compound & case & method & remark & energy relative to AbBcBbA BcCaCcB stacking [meV per unit cell] & interlayer spacing between the facing atomic planes [Å] \\
\hline
parallel MoSi2N4 bilayer with the top layer displaced halfway from AbBcBbA BcCaCcB to AbBcBbA CaAbAaC registry & anion sites in capitals, lowest plane first, at a biaxial strain of +2% & r2SCAN+rVV10 & not checked against measurements & 14.57 & 3.079 \\
bilayer of WSiGeN4 (N-Ge-N-W-N-Si-N from the bottom) on WSiGeN4 (N-Si-N-W-N-Ge-N from the bottom) midway between AbBcBbA BcCaCcB and AbBcBbA CaAbAaC stacking & bottom-up stacking notation, uppercase anions & LDA & not checked against measurements & 11.82 & 2.982 \\